Calculated properties

formula & space group & method & remark & energy of mixing ΔE$_{mix}$ (reference states: CdS and CdO, both in space group F-43m) [meV/atom] \\
\hline
Cd$_{4}$S$_{3}$O & P-43m, cubic & HSE06 & doubtful: it includes the strain energy of another functional's geometry & 44.54 \\
Cd$_{2}$SO & P-4m2, tetragonal & HSE06 & doubtful: it includes the strain energy of another functional's geometry & 63.47 \\